Simulation summary

Calculations on the reaction Ta(NH)Cl5* → Ta(HCl)NCl4* on N-terminated ε-TaN(10-11) with RPBE//rev-vdW-DF2 (remark: this method puts whole depositions too far uphill) yield a reaction energy (each species adsorbed separately) of 0.64 eV.

With r²SCAN ΔSCF on r²SCAN+rVV10 geometries, we obtain for a surface O atom (bonded to La, and to Mo of the adsorbate; 1.8 Å above the adsorbate-free surface's top heavy atom) beside the adsorbed product of the step MoO2Cl2 → MoO2Cl* + Cl* on bare hexagonal La2O3(0001) (coverage 0.83 per nm²) (remark: its lab check passed, but had no case like this; the substrate's O line converged slowly; the product may have lower forms) an initial-state part of the O 1s shift (relative to the substrate's own line) of 1.06 eV.

Calculations on Ga on Si's site at the intrinsic stacking fault on (111) in Si (Fd-3m) (charge 0, with its carrier, as in a heavily doped crystal, relative to its site in the bulk) with r²SCAN (VASP) (remark: not checked against measurements; may be wrong, to judge by measurements) yield a site energy (0.4 Å from the fault's middle, in hexagonal stacking) of -0.119 eV, a site energy (2.8 Å from the fault's middle, in hexagonal stacking) of -0.093 eV, a site energy (3.6 Å from the fault's middle, in cubic stacking) of -0.068 eV, a site energy (5.9 Å from the fault's middle, in cubic stacking) of -0.027 eV and a site energy (9.8 Å from the fault's middle, in cubic stacking) of -0.005 eV.

With rev-vdW-DF2, we obtain for N2H4 on Ru(0001) in the presence of preadsorbed Cp (1.9 × 10¹⁴ cm⁻²) (1.59 nm² cell) (remark: this method missed its lab check on clean surfaces) an adsorption energy (negative if bound) of -1.29 eV.

With rev-vdW-DF2, we obtain for solid Ti(C13H14)(OMe)(Me) (C13H14 has SMILES CC(C)(c1ccc[cH-]1)c1ccc[cH-]1) (molecular crystal, space group P21/c, 4 formula units per primitive cell, hypothetical packing copied from the Zr analogue) a density of 1.382 g/cm³ and a lattice constant along the unique axis of 14.187 Å.

Calculations on an O atom (neighbours Zn at 2.04 Å (which has 5 O), Zn at 2.05 Å (4 O), In at 2.22 Å (6 O), In at 2.31 Å (5 O), In at 2.61 Å (6 O); H at 2.25 Å; 2.25 Å from the defect) at interstitial H (charge 0; as H on metal; nearest metals Zn at 1.7 Å, Zn at 2.2 Å, Zn at 2.6 Å, In at 2.6 Å and Zn at 2.6 Å) in amorphous In-Zn oxide (In:Zn = 1:5) with LAK on r²SCAN geometries (remark: a learned potential made the glass; this form is never the stable one in HSE06) yield a net s spin on the atom (in its PAW sphere) of 0.004 electrons and a net p spin on the atom (in its PAW sphere) of 0.084 electrons.

Calculations on H at an interstitial site in cubic Ir (Fm-3m) with r2SCAN meta-GGA (remark: not checked against measurements) yield a formation energy relative to that of H's most stable site of 0.00 eV.

Calculations on monoclinic Ga2O3 (β phase, C2/m) with a substitutional Cl density of 6.3×10²⁰/cm³ (1.11% of the O lattice sites) (periodic array of neutral dopants, site beside 3 Ga (1 of them tetrahedral), at the undoped r2SCAN lattice, no spin-orbit coupling) with r2SCAN meta-GGA (remark: the same calculation in HSE06 missed its lab check) yield an optical effective mass along a (undoped host with as many electrons in rigid bands) of 0.398 m_e, an optical effective mass along b (undoped host with as many electrons in rigid bands) of 0.391 m_e and an optical effective mass normal to a and b (undoped host with as many electrons in rigid bands) of 0.382 m_e.

With LAK on r²SCAN geometries, we obtain for an O atom (bonded to 3 In and 1 Zn at 2.14 to 2.21 Å) in amorphous In-Ga-Zn-O (In:Ga:Zn = 3:1:2) (defect-free, quenched sample 4) (remark: such values missed their lab check; a learned potential made the glass) a quadrupole coupling C_Q of ¹⁷O of -2.68 MHz.

With HSE06 hybrid DFT, we obtain for an O vacancy near the interface of amorphous HfO2 on amorphous In3GaZn2O8 (6.6 Å into the amorphous In3GaZn2O8 from interface 2, at a site bonded to 1 Ga + 1 In + 1 Zn) (remark: one site in one model; the glass itself may hold the carrier; the defect moves or rebonds away from this site; a nearby site is lower; a lower state of another sort isn't counted; not converged with the cell's size; a lower structure may be missing; this method missed its lab check; includes rebonding) a mass-weighted displacement ΔQ between the charge states (+2/0) of 21.1 amu^½ Å.

With a collision-limit estimate on PBE0-D3(BJ), we obtain for the gas-phase reaction Ca(tfac)2 → Ca(tfac) + tfac (tfac: trifluoroacetylacetonato) (remark: not checked against measurements) a log10 of an upper bound on the high-pressure rate constant in s⁻¹ (200 °C) of -37.2, a log10 of an upper bound on the high-pressure rate constant in s⁻¹ (300 °C) of -27.1 and a log10 of an upper bound on the high-pressure rate constant in s⁻¹ (400 °C) of -20.0.

With r²SCAN molecular dynamics, we obtain for the recoil ejection of GeH from the surface of Si0.5Ge0.5(100), with OH on each dimer's Si and H on its Ge, on alternate sides of the row (kick along the outward normal to the group GeH as a whole, which has 1 Ge-Ge and 2 Ge-Si bonds to the surface and whose Ge lies 2.12 Å below the highest atom, 1.22 nm² cell at 0 K, one trajectory after a recoil of 8.166 eV) a gain in potential energy (at 144.74 fs) of 5.99 eV and a gain in potential energy (at 182.16 fs) of 6.38 eV.

With HSE06 hybrid DFT, we obtain for H at an interstitial site in low-density amorphous InGaZnO4, ρ = 4.75 g cm⁻³ (168-atom sample no. 2, Fermi level at the conduction band minimum, against ½H2) (remark: a learned potential made the glass; the activation energy is too high, to judge by measurements) a lowest formation energy plus long-range migration barrier (charge +1) of 0.73 eV.

Calculations on the reaction Si-Si + NH3 → Si-NH2 + H-Si of one molecule with one Si-Si bond in hydrogenated a-SiC containing 42 atom % H (Si40C44H60 supercell) (at one 2.39 Å bond picked for a low transition state, with the attacked Si bonded to 2 C and 2 Si, and the leaving Si to 1 H, 2 C and 1 Si at angles of 98°, 116° and 116° to the bond, with the molecule beside it, before it reacts) with r²SCAN+rVV10 (remark: the glass is a bond-switching model) yield a distance from the attacked Si to the leaving Si of 2.38 Å, a distance from the attacked Si to the molecule's N of 4.48 Å, a distance from the molecule's N to the transferred H of 1.02 Å and a distance from the leaving Si to the transferred H of 5.33 Å.

With DD-PBE0 on HSE06 geometries, we obtain for Ga on Al's site in α-Al2O3 (R-3c) (charge +1, spin 1/2, about C1 symmetry, nucleus: Al with 6 O at 1.85 to 1.97 Å, 3.33 Å from the atom with the most spin) (remark: the sign means little, as η is near 1) a quadrupole coupling eQVzz/h of ²⁷Al of 2.12 MHz.

With optB88-vdW//r²SCAN+rVV10, we obtain for dimethylbis(methylcyclopentadienyl)hafnium adsorbed on a full inhibitor layer of aniline (bound by aniline + OH* → C6H6N* + H2O; 4.2 per nm²), less one molecule per cell, on amorphous HfO2 with 6.7×10¹⁴ OH/cm² (1.19 nm² cell) (remark: not checked against measurements; one patch of a glass that a learned potential made) a molecular adsorption energy (negative if bound) of -1.05 eV.

With transition-state theory on rev-vdW-DF2//r²SCAN+rVV10, we obtain for H2O adsorbed on a full inhibitor layer of (dimethylamino)trimethylsilane (bound by SiMe3(NMe2) + H* → SiC3H9* + C2H7N; 3.4 per nm²) on amorphous TiO2 with 4.1×10¹⁴ OH/cm² (1.46 nm² cell, gas at 10 Pa) (remark: r2SCAN+rVV10 missed its lab check on layers' densities and losses; one patch of a glass that a learned potential made) a log10 of the equilibrium fractional coverage by the intact molecule, ignoring reactions (250 °C) of -7.7.

Calculations on an Au substitutional on Ga in monoclinic Ga2O3 (octahedral Ga site, charge +2, no free-carrier scattering, 1e20 defects/cm³, averaged over directions) with HSE06 (partly with r²SCAN force constants) + T-matrix and Boltzmann transport (remark: the same calculation in r2SCAN missed its lab check on dopants that give free carriers; the defect's scattering is probably a little low) yield a lattice thermal conductivity at 200 K of 21.5 W/(m K), a lattice thermal conductivity at 400 K of 10.5 W/(m K) and a lattice thermal conductivity at 600 K of 7.04 W/(m K).

Calculations on the decomposition of chemisorbed or physisorbed CH2OH to surface-bound CHOH and H on Al/Sc-terminated Al3Sc(111) with optB88-vdW//rev-vdW-DF2 (remark: not checked against measurements) yield a reaction energy (each species adsorbed separately) of -0.13 eV.

With DFT (PBEsol), we obtain for the Ti surface vacancy on FeB-structured TiSi(101) with mixed Si–Ti termination (ideal cut, lowest-energy termination) (remark: not checked against measurements) an effective formation energy (against the bulk, stoichiometric crystal at 300 °C) of 1.03 eV.

Calculations on a vacant O site near the interface of SiO2 on 4H-SiC (0001) and (000-1) (5.2 Å into the amorphous SiO2 from interface 1, the Si face, (0001), of 4H-SiC against SiO2, total charge 0, reaction: Si-Si + HF → Si-F + H-Si) with HISS + transition-state theory with a kT/h prefactor (remark: one path at one site in one model; not checked against measurements) yield a log10 of the zero-point-corrected forward rate per second (at 125 °C) of -6.0, a log10 of the zero-point-corrected forward rate per second (at 400 °C) of 1.9, a log10 of the zero-point-corrected reverse rate per second (at 125 °C) of -40.0 and a log10 of the zero-point-corrected reverse rate per second (at 400 °C) of -18.2.

Calculations on the Σ7 (111) twist grain boundary in diamond-cubic Ge with r2SCAN meta-GGA (remark: from thin grains and few k-points, so it can be tenths of an eV off; may depend on the cell's size) yield a highest occupied level relative to the bulk valence band maximum of -0.01 eV and a lowest empty level relative to the bulk conduction band minimum of -0.06 eV.

Calculations on an O atom (bonded to 3 In at 2.08 to 2.24 Å) in indium gallium oxide (amorphous, 3 In per 1 Ga) (defect-free, quenched sample 1) with r2SCAN meta-GGA (remark: such values missed their lab check; a learned potential made the glass) yield a quadrupole coupling C_Q of ¹⁷O of -3.90 MHz and a field-gradient asymmetry η of 0.58.

With r2SCAN meta-GGA, we obtain for hexagonal LaCu2 (P6/mmm) (remark: not checked against measurements) a squared Drude plasma energy (along a) of 31.9 eV² and a squared Drude plasma energy (along c) of 19.1 eV².

Calculations on NH3 adsorbed on Ru/Si-terminated CsCl-type RuSi(110) with detailed balance with unit sticking on rev-vdW-DF2 (remark: this method missed its lab check on binding energies) yield a log10 of the desorption rate constant in s⁻¹ (200 °C) of 5.8, a log10 of the desorption rate constant in s⁻¹ (300 °C) of 7.4 and a log10 of the desorption rate constant in s⁻¹ (400 °C) of 8.5.

Calculations on Ni single atom on freestanding 1H-MoS2 (monolayer) with a 21.8° tilt grain boundary of 5-7 dislocation cores and Mo-Mo bonds with rev-vdW-DF2 on r²SCAN+rVV10 geometries (remark: the same calculation in r2SCAN+rVV10 missed its lab check) yield a binding energy (at its deepest site, against the free atom, positive if bound) of 4.84 eV, an energy relative to the free atom (at the transition state for passing through) of -3.77 eV, an energy relative to an adatom on the pristine sheet (at its deepest site) of -1.42 eV and an energy relative to an adatom on the pristine sheet (at the transition state for passing through) of -0.34 eV.

With LAK with a full core hole on r²SCAN geometries, we obtain for an O atom (neighbours Zn at 1.93 Å (which has 5 O), Zn at 1.98 Å (4 O), Zn at 2.01 Å (4 O), In at 2.25 Å (6 O)) in indium zinc oxide (amorphous, 1 In per 1 Zn) (defect-free, quenched sample 3, 1 eV broadening, energy scale calibrated to ZnO's measured peak) (remark: not checked against measurements; a learned potential made the glass) a peak cross-section of the O K-edge absorption (1st of 3 peaks) of 0.92 Mb, a peak cross-section of the O K-edge absorption (2nd of 3 peaks) of 0.93 Mb and a peak cross-section of the O K-edge absorption (3rd of 3 peaks) of 0.40 Mb.

Calculations on the gas-phase ion-pair formation e⁻ + Mg(iPr)Cl → Mg(iPr)⁺ + Cl⁻ + e⁻ with PBE0-D3(BJ)//ωB97X-D3(BJ) (remark: not checked against measurements) yield a thermochemical threshold energy at 0 K of 7.53 eV.

Calculations on one triplet O2 molecule in BPSG with an atomic ratio B:P:Si = 3:2:14 (modeled as Si28B6P4O75) (at one cell's lowest site, centred 3.01 Å from the nearest atom of the undisturbed glass, closest contact O to O 3.05 Å) with rev-vdW-DF2 on r²SCAN+rVV10 geometries (remark: not checked against measurements; the glass is a bond-switching model; the search can miss sites where the gas takes an electron or reacts) yield a solution energy (from the free gas, negative if bound) of -0.24 eV.

With ωB97M-V//ωB97X-D3(BJ), we obtain for the gas-phase dissociative electron attachment e⁻ + MoCl(OMe) → Mo(OMe) + Cl⁻ (remark: not checked against measurements) a thermochemical threshold energy at 0 K of 0.75 eV.

With r²SCAN+rVV10, we obtain for the reaction Ru(tmm)(CO)3 → Ru(tmm)(CO)2* + CO (Ru(tmm)(CO)3 = tricarbonyl(trimethylenemethane)ruthenium) at a full inhibitor layer of butyltrihydroxysilane (bound by Si(nBu)(OH)3 + H* → SiC4H11O2* + H2O; 2.8 per nm²) on amorphous SiO2 with 4.1×10¹⁴ OH/cm² (1.45 nm² cell) (remark: not checked against measurements; from a constrained structure, not a true saddle; one patch of a glass that a learned potential made; the slab has a lower form) a transition-state energy (relative to the separated reactants) of 2.57 eV, an activation barrier (from the adsorbed state) of 3.26 eV and a shift of the transition-state energy by the inhibitor (inhibited less uninhibited surface, each at its best site) of 1.54 eV.

With DFT (PBEsol), we obtain for AlN (wurtzite), Ca content 8.33% and V content 4.17% of cation sites (stress-free, one quasi-random Al42Ca4V2N48 cell, uniform polarization reversal through the layered hexagonal structure) (remark: the same calculation in r2SCAN+rVV10 missed its lab check; real films switch at far lower fields) an intrinsic coercive field from the path's steepest slope (forward) of 21.7 MV/cm and an intrinsic coercive field from the path's steepest slope (backward) of 21.6 MV/cm.